DFT results

CaCd₄O₅ (space group I4/m) / r2SCAN / net spin moment: 0.00 μ_B/atom
(001)-oriented arsenic(III) selenide surface (space group C2/m) / r²SCAN+D4 / specific surface energy: 0.18 J m-2
BiCu₃O₄ (space group Pmmn) / r²SCAN+rVV10 / maximum magnetic moment on an individual atom: 0.48 μB / μ_0M: 0.00 T / FM stabilisation energy against the most favourable competing order: -67 meV per magnetic atom
CaLaFe₃O₇ (space group P2₁) / r2SCAN / calculated band-gap energy: 2.20 eV